Computed values

crystal  system  theory  remark  specific resistance added to the clean boundary's [fΩ m²]  specific resistance [fΩ m²]  mean electron reflection probability [%]  Landauer conductance per area [×10¹⁵ S/m²]
Sn substituting for Ru at the Σ3 (112)[1-10] symmetric tilt grain boundary in CsCl-type RuAl  areal solute density 1.15 atoms/nm²  r2SCAN + Landauer transport  this method missed its lab check on pure metals' clean boundaries; may not be converged  0.233  0.888  54.7  0.6162